HSE06 on r2SCAN geometries predicts that an O atom (bonded to 2 Ga and 1 Zn; 3.50 Å from the defect) at interstitial H (charge -1; as a hydroxyl; nearest metals Zn at 2.3 Å, Ga at 2.4 Å, Zn at 2.6 Å, Ga at 2.7 Å and Zn at 2.7 Å) in am-InGaZnO4 (remark: such values missed their lab check; a learned potential made the glass; the structure isn't a minimum in HSE06; it may ionize in a larger cell; metals trap two of the electrons, and in HSE06 such forms are almost never as stable as charge +1; includes a lasting rearrangement of the glass) has a quadrupole coupling C_Q of ¹⁷O of 5.12 MHz. HSE06 on r2SCAN geometries gives an O atom (bonded to 3 In and 1 Ga at 1.85 to 2.38 Å) in amorphous In-Ga-Zn oxide (In:Ga:Zn = 3:1:2) (defect-free, quenched sample 6) (remark: such values missed their lab check; a learned potential made the glass) a quadrupole coupling C_Q of ¹⁷O of 3.08 MHz. LAK on r2SCAN geometries gives an O atom (bonded to 3 In; to 4 In without the defect; 3.34 Å from the defect) at interstitial H (charge -1; as H on metal; nearest metals In at 1.8 Å, In at 1.8 Å, In at 3.2 Å, In at 3.3 Å and In at 3.5 Å) in amorphous phase of In-Ga-Zn-O with 10:1:1 cation stoichiometry (remark: such values missed their lab check; a learned potential made the glass; usually not the lowest form at this charge; includes a lasting rearrangement of the glass) a quadrupole coupling C_Q of ¹⁷O of 3.20 MHz. r²SCAN gives an O atom (bonded to 2 Ga and 1 Zn; to 1 In, 2 Ga and 1 Zn without the defect; 2.63 Å from the defect) at an O vacancy holding one H (charge -1; as H on metal; the missing O was bonded to 2 In, 1 Ga and 1 Zn; nearest metals Ga at 1.8 Å, In at 1.9 Å, Zn at 2.6 Å, In at 3.0 Å and Ga at 3.6 Å) in amorphous In-Ga-Zn oxide (In:Ga:Zn = 1:3:2) (remark: such values missed their lab check; a learned potential made the glass; it may ionize in a larger cell; metals trap two of the electrons, and in HSE06 such forms are almost never as stable as charge +1) a quadrupole coupling C_Q of ¹⁷O of 2.48 MHz and a field-gradient asymmetry η of 0.38. r²SCAN predicts that an O atom (neighbours Ga at 1.88 Å (which has 4 O), Zn at 2.17 Å (4 O), In at 2.20 Å (6 O), In at 2.23 Å (5 O); 2.69 Å from the defect) at an O vacancy (charge +2; the missing O was bonded to 3 In and 1 Ga; nearest metals Ga at 2.1 Å, In at 2.5 Å, In at 2.5 Å, In at 2.7 Å and In at 3.3 Å) in amorphous phase of In-Ga-Zn-O with 3:1:1 cation stoichiometry (remark: such values missed their lab check; a learned potential made the glass) has a quadrupole coupling C_Q of ¹⁷O of -2.74 MHz and a field-gradient asymmetry η of 0.60. LAK on r2SCAN geometries gives an O atom (bonded to 1 Ga and 3 Zn; 3.27 Å from the defect) at interstitial H (charge +1; as a hydroxyl; nearest metals Zn at 2.5 Å, Zn at 2.5 Å, Zn at 2.5 Å, Zn at 2.9 Å and Ga at 2.9 Å) in amorphous Ga-Zn-O with Ga:Zn = 1:2 (remark: such values missed their lab check; a learned potential made the glass) a quadrupole coupling C_Q of ¹⁷O of -2.18 MHz. LAK on r2SCAN geometries gives an O atom (bonded to 2 In, 1 Ga and 1 Zn; 3.00 Å from the defect) at interstitial H (charge +1; as a hydroxyl; nearest metals In at 2.6 Å, Zn at 2.7 Å, In at 2.7 Å, In at 2.7 Å and In at 2.8 Å) in amorphous phase of In-Ga-Zn-O with 2:1:2 cation stoichiometry (remark: such values missed their lab check; a learned potential made the glass) a quadrupole coupling C_Q of ¹⁷O of -1.54 MHz. HSE06 on r2SCAN geometries gives an O atom (bonded to 3 In at 2.06 to 2.13 Å) in amorphous phase of In-Ga-Zn-O with 5:1:3 cation stoichiometry (sample 3, generated by quenching, no defect introduced) (remark: such values missed their lab check; a learned potential made the glass) a quadrupole coupling C_Q of ¹⁷O of 5.20 MHz. r²SCAN gives an O atom (bonded to 2 In and 1 Ga at 1.87 to 2.16 Å) in amorphous In-Ga-Zn oxide (In:Ga:Zn = 2:2:1) (defect-free, quenched sample 5) (remark: such values missed their lab check; a learned potential made the glass) a quadrupole coupling C_Q of ¹⁷O of 4.71 MHz and a field-gradient asymmetry η of 0.29. r2SCAN with semicore states gives an O atom (bonded to 3 Ga at 1.86 to 1.95 Å) in amorphous In-Ga oxide (In:Ga = 1:2) (defect-free, quenched sample 1) (remark: such values missed their lab check; a learned potential made the glass) a quadrupole coupling C_Q of ¹⁷O of 4.35 MHz. r²SCAN predicts that an O atom (bonded to 2 In and 2 Zn; 3.83 Å from the defect) at interstitial H (charge +1; as a hydroxyl; nearest metals Zn at 2.5 Å, In at 2.5 Å, In at 2.6 Å, Ga at 2.7 Å and In at 3.1 Å) in amorphous phase of In-Ga-Zn-O with 2:1:1 cation stoichiometry (remark: such values missed their lab check; a learned potential made the glass) has a quadrupole coupling C_Q of ¹⁷O of 1.76 MHz and a field-gradient asymmetry η of 0.49. LAK on r2SCAN geometries predicts that an O atom (bonded to 3 In and 1 Zn; 3.30 Å from the defect) at an O vacancy holding two H (charge 0; as two H on metals; the missing O was bonded to 3 In and 1 Ga; nearest metals In at 2.2 Å, In at 2.2 Å, In at 2.2 Å, Ga at 2.3 Å and In at 3.1 Å) in amorphous phase of In-Ga-Zn-O with 4:1:1 cation stoichiometry (remark: such values missed their lab check; a learned potential made the glass) has a quadrupole coupling C_Q of ¹⁷O of 2.33 MHz. r²SCAN gives an O atom (bonded to 3 Ga at 1.81 to 1.97 Å) in am-Ga2O3 (sample 2, generated by quenching, no defect introduced) (remark: such values missed their lab check; a learned potential made the glass) a quadrupole coupling C_Q of ¹⁷O of 5.33 MHz and a field-gradient asymmetry η of 0.08. LAK on r2SCAN geometries predicts that an O atom (bonded to 4 In at 2.15 to 2.33 Å) in amorphous In2O3 (defect-free, quenched sample 4) (remark: such values missed their lab check; a learned potential made the glass) has a quadrupole coupling C_Q of ¹⁷O of 3.21 MHz. HSE06 on r2SCAN geometries gives an O atom (of a hydroxyl; neighbours Zn at 1.99 Å (which has 4 O), Zn at 2.03 Å (4 O), Zn at 2.09 Å (4 O); H at 0.967 Å; 0.97 Å from the defect) at interstitial H (charge +1; as a hydroxyl; nearest metals Zn at 2.5 Å, Zn at 2.5 Å, Zn at 2.5 Å, Ga at 3.2 Å and Ga at 3.2 Å) in amorphous phase of In-Ga-Zn-O with 1:2:1 cation stoichiometry (remark: such values missed their lab check; a learned potential made the glass) a quadrupole coupling C_Q of ¹⁷O of -6.40 MHz and a field-gradient asymmetry η of 0.16.